Simulation summary

- ordered Mg₀.₆₂₅Zn₀.₃₇₅S₀.₈₇₅Se₀.₁₂₅ (P3m1): GGA-PBE average electron effective mass 0.24 m0
- ordered CdW₀.₅Mo₀.₅O₄ (P2): GGA-PBE (remark: doubtful: the k-points may have missed a band edge, or a crossing of bands) average electron effective mass 1.65 m0
- HfSSe, isolated sheet, biaxially strained in plane by +2.25%: LDA average electron effective mass 0.39 m0
- MgAl₂H₈ (magnesium tetrahydroaluminate), isolated sheet: LAK average electron effective mass 0.54 m0
- ordered KTa₀.₅Nb₀.₅O₃ (R3m), at 4 GPa: revPBE average electron effective mass 0.48 m0
- Li₅O₅Ta (C2/m): LAK (remark: doubtful) average electron effective mass 1.01 m0
- InPO₄ (indium(III) phosphate) (Pnma): GGA-PBEsol average electron effective mass 0.39 m0
- LiNbO3-type zinc metagermanate (R3c): GGA-PBE average electron effective mass 0.20 m0